Q: What does r2SCAN+D4 give for Cs6KNaS4 (I-42m) (remark: doubtful: it includes the strain energy of another functional's geometry)?
A: The energy of mixing ΔE_mix (reference states: Cs3KS2 and Cs3NaS2, both in space group P-4m2) is -2.18 meV atom⁻¹.